Simulation summary

Formula & System & Method & Remark & log10 reaction rate (s⁻¹ per free site, from gas, 1 Torr, 25 °C) & log10 reaction rate (s⁻¹ per free site, from gas, 1 Torr, 250 °C) & log10 reaction rate (s⁻¹ per free site, from gas, 1 Torr, 600 °C) & log10 k (k in s⁻¹, reaction from the adsorbed state, 25 °C) & log10 k (k in s⁻¹, reaction from the adsorbed state, 250 °C) \\
\hline
β-Si3N4(0001) (NH2: 6.0 nm⁻², NH: 6.0 nm⁻²) & etch step (*N)2(*NH)Si(CF3) + HCl(g) → (*N)2(*NH)SiCl + CHF3(g) (HCl replacing CF3), A_cell = 1.50 nm² & transition-state theory on HSE06-D3(BJ)//r²SCAN+rVV10 & r2SCAN+rVV10 missed its lab check on barriers & -31.3 & -16.5 & -8.5 & -25.5 & -9.4 \\